Calculated properties

Q: What does r2SCAN meta-GGA give for Sr2Cu3GaGe4 in P-4m2?
A: The Ga quadrupolar coupling constant C$_{Q}$ (absolute value) is 14.7 MHz and the highest ν$_{NQR}$(Ga) is 7.36 MHz.

Task: estimate the r2SCAN meta-GGA result for La2PdZn7 in P-4m2.
Answer: Pd quadrupolar coupling constant C$_{Q}$ (absolute value) 144 MHz and highest ν$_{NQR}$(Pd) 43.1 MHz

Q: What does r2SCAN meta-GGA give for Pd9ZnSb2 in P4/mmm?
A: The Sb quadrupolar coupling constant C$_{Q}$ (absolute value) is 8.14 MHz and the highest ν$_{NQR}$(Sb) is 2.44 MHz.

Task: estimate the r2SCAN meta-GGA result for BaBiO3 in Imma.
Answer: Bi quadrupolar coupling constant C$_{Q}$ (absolute value) 16.5 MHz and highest ν$_{NQR}$(Bi) 2.75 MHz

Q: What does r2SCAN meta-GGA give for Au$_{4}$Ba$_{3}$Pd$_{4}$ in No. 217?
A: The Pd quadrupolar coupling constant C$_{Q}$ (absolute value) is 137 MHz and the highest ν$_{NQR}$(Pd) is 41.0 MHz.

Q: What does r²SCAN+rVV10 give for C$_{4}$H$_{14}$GaN in No. 62?
A: The Ga quadrupolar coupling constant C$_{Q}$ (absolute value) is 70.8 MHz and the highest ν$_{NQR}$(Ga) is 35.4 MHz.

Task: estimate the r²SCAN+rVV10 result for ordered Rb$_{0.5}$K$_{0.5}$InTe$_{2}$ in No. 97.
Answer: K quadrupolar coupling constant C$_{Q}$ (absolute value) 2.07 MHz, highest ν$_{NQR}$(K) 1.04 MHz, V$_{zz}$ at the In nucleus -2.63 ×10²¹ V/m², EFG asymmetry (In) 0.14, In quadrupolar coupling constant C$_{Q}$ (absolute value) 49.1 MHz and highest ν$_{NQR}$(In) 8.18 MHz

Task: estimate the r2SCAN meta-GGA result for AsGe$_{3}$La$_{2}$Pt$_{4}$ in No. 115.
Answer: As quadrupolar coupling constant C$_{Q}$ (absolute value) 51.3 MHz and highest ν$_{NQR}$(As) 25.6 MHz